Compound	Space group	System	Functional	Remark	Result
AlSb	F-43m	interstitial Si	HSE06	a lower state may be missing; spin-orbit coupling matters here, and is left out; a charge may not be stable; this method missed its lab check	transition level above valence band (+2/+1) 0.76 eV; transition level below conduction band (+2/+1) 1.00 eV; transition level above valence band (+1/0) 0.95 eV; transition level below conduction band (+1/0) 0.80 eV
an adatom of Ni on free-standing monolayer GaS	-	-	dielectric-dependent range-separated hybrid r2SCAN	the defect holds the carrier little better than the perfect sheet does; such values missed their lab check	transition level above valence band (+2/+1) -0.10 eV; transition level below conduction band (+2/+1) 4.39 eV; transition level relative to the vacuum level (+2/+1) -7.43 eV
cubic diamond (C)	-	point defect B_i, charge-state-specific ground-state geometry	r2SCAN	a doubtful state	transition level above valence band (+1/0) 0.63 eV; pressure coefficient of the transition level's height above the valence band (+1/0) 3 meV/GPa; pressure coefficient of the transition level's depth below the conduction band (+1/0) 2 meV/GPa
h-BN	P63/mmc	interstitial O	r2SCAN+rVV10 with HSE06 band edges	a lower state may be missing; the host's gap may be too narrow	transition level above valence band (0/-1) 2.37 eV; transition level below conduction band (0/-1) 3.15 eV; transition level above valence band (-1/-2) 2.83 eV; transition level below conduction band (-1/-2) 2.68 eV
theta-Al2O3	C2/m	H_i-H_i, charge-state-specific ground-state geometry	HSE06	the pair may not be bound; not checked against measurements	transition level above valence band (+2/0) 3.47 eV; pressure coefficient of the transition level's height above the valence band (+2/0) 2 meV/GPa; pressure coefficient of the transition level's depth below the conduction band (+2/0) 44 meV/GPa
ZnGaInO4	P2/m	point defect v_In, cations ordered, energetically most favourable configuration at each charge	HSEsol	a doubtful state; not checked against measurements	transition level above valence band (0/-2) 1.38 eV; pressure coefficient of the transition level's height above the valence band (0/-2) -14 meV/GPa; pressure coefficient of the transition level's depth below the conduction band (0/-2) 37 meV/GPa
substitutional C on the S site in freestanding 1T-SnS2 monolayer	-	-	r2SCAN+rVV10	the same atoms are lower as another defect; such values missed their lab check	transition level above valence band (+1/0) 1.17 eV; transition level below conduction band (+1/0) 0.78 eV; transition level relative to the vacuum level (+1/0) -5.94 eV
C on S's site beside a vacancy of S in the same plane in free-standing monolayer 2H-WS2	-	-	rev-vdW-DF2	such values missed their lab check	transition level above valence band (0/-1) 1.11 eV; transition level below conduction band (0/-1) 0.75 eV; transition level relative to the vacuum level (0/-1) -4.82 eV; transition level above valence band (-1/-2) 2.17 eV; transition level below conduction band (-1/-2) -0.31 eV; transition level relative to the vacuum level (-1/-2) -3.76 eV
monoclinic HfO2	-	point defect Br_O, charge-state-specific ground-state geometry	r2SCAN	not checked against measurements	transition level above valence band (+3/+1) 0.16 eV; pressure coefficient of the transition level's height above the valence band (+3/+1) -17 meV/GPa; pressure coefficient of the transition level's depth below the conduction band (+3/+1) 23 meV/GPa
monoclinic Ga2O3	-	Ti_Ga-C_O, charge-state-specific ground-state geometry	DD-r2SCAN	the pair may not be bound; its two charges lie on unlike sites or axes; not checked against measurements	transition level above valence band (+3/+1) 2.60 eV; pressure coefficient of the transition level's height above the valence band (+3/+1) -7 meV/GPa; pressure coefficient of the transition level's depth below the conduction band (+3/+1) 52 meV/GPa
alpha-TeO2	P4_12_12	point defect Cr_Te	r2SCAN with HSE06 band edges	less sure for a partly filled d or f shell; the host's gap may be too narrow; this method missed its lab check	transition level above valence band (+2/+1) 1.12 eV; transition level below conduction band (+2/+1) 3.05 eV; transition level above valence band (+1/0) 1.44 eV; transition level below conduction band (+1/0) 2.73 eV; transition level above valence band (0/-1) 1.75 eV; transition level below conduction band (0/-1) 2.42 eV
ZrO2	Pca2_1	point defect Pd_Zr	r2SCAN with HSE06 band edges	less sure for a partly filled d or f shell; a lower state may be missing; the carriers may be the host's own; a charge may not be stable; the host's gap may be too narrow	transition level above valence band (+2/+1) 0.38 eV; transition level below conduction band (+2/+1) 5.12 eV